Simulation summary

With LDA, we obtain for AgRhSe2 (R-3m) (remark: without LO-TO splitting) a highest optical phonon frequency at Γ of 229 cm-1.

With PET-OMAD-S (machine-learned potential), we obtain for Zn₂SnTe₄ (I-42m) (remark: without LO-TO splitting) a highest optical phonon frequency at Γ of 184 cm-1.

Calculations on CCl₃F₃Si (C2/m) (at 3 GPa) with PET-MAD-S 1.6+D3(BJ) (machine-learned potential) (remark: without LO-TO splitting) yield a highest optical phonon frequency at Γ of 1160 cm-1.

With r2SCAN, we obtain for TiOsFeAl (F-43m) (remark: without LO-TO splitting) a highest optical phonon frequency at Γ of 338 cm-1.